DFT results

Compound & Space group & System & Method & Remark & Result \\
\hline
Ba3Sr2SnS6 & #5 & - & DD-r²SCANH & - & computed minimum direct band gap 3.460 eV \\
Y3RhIn2Al3 & P-62m & - & optPBE-vdW & - & atomic volume 22 Å^3/atom \\
Cs3RbBr4 & Cmmm & - & r2SCAN meta-GGA & - & lattice parameter a 10.23 angstrom; b 14.45 angstrom; c 5.103 angstrom; theoretical density 3.541 g/cm^3; average nearest-neighbor distance 3.575 angstrom \\
Na2AsH & #107 & - & RPA@r²SCAN & - & formation energy from the elements -0.4 eV atom⁻¹ \\
Rh2ZnSi2 & #127 & - & HISS & doubtful: it relaxed to a cell whose proportions differ from the given one's by over 8% & N(E) within ~0.2 eV of EF 0.115 states/eV per atom \\
Rb2NaInF6 & I4/m & - & HSE06 hybrid DFT & - & computed band-gap energy 7.7 eV \\
MgCdS2 & #160 & +0.5% uniaxial strain along [0001] & PET-OMat-S+D3(BJ) (machine-learned potential) & - & atomic volume 24 Å^3/atom \\
GaAlAsSb & #26 & - & HSE06 hybrid DFT & - & formation energy from the elements -0.4 eV atom⁻¹ \\
wurtzite ZnO & - & +0.5% uniaxial strain along [1-100] & rigid-ion Morse (force field) & - & energy relative to the unstrained structure 0.096 meV atom⁻¹; uniaxial stress (tension positive) 0.527 GPa \\
Pb4SSe2Te & #123 & +1% biaxial strain in the (001) plane, other dimensions held & ωB97X & - & computed band-gap energy 4.3 eV \\
Hg6S5Se & #21 & - & DFT (PBEsol) & - & GH 15.42 GPa; Young's modulus (Voigt–Reuss–Hill average) 42.52 GPa; ν_VRH 0.379; polycrystalline longitudinal sound velocity 3.206 km/s; transverse elastic wave velocity in the polycrystal 1.414 km/s; θD from elastic constants 160.6 K \\
Ti2TaMoNb2C6 & #5 & -1.5% biaxial strain in the (001) plane & vdW-DF3-opt2 & - & N(E) within ~0.4 eV of EF 0.342 states/eV per atom \\
YTlSSe & #187 & - & DFT (PBEsol) & - & direction-averaged hole mass mh (harmonic mean) 0.288 m_e; GH 25.72 GPa; Young's modulus (Voigt–Reuss–Hill average) 65.42 GPa; elastic stiffness c11 79.96 GPa; elastic stiffness c12 29.34 GPa \\
Sr2BiNbO6 & #12 & - & MACE-MPA-0 (machine-learned potential) & - & atomic volume 15 Å^3/atom \\
VF4 & P21/c & - & MN15 & - & magnetization M 0.2 μB per atom \\
TlPN2 & #227 & on the lattice of CsPN2 & PET-MAD-S 1.6 (machine-learned potential) & without LO-TO splitting & maximum zone-center phonon frequency (no LO-TO splitting) 1186 1/cm \\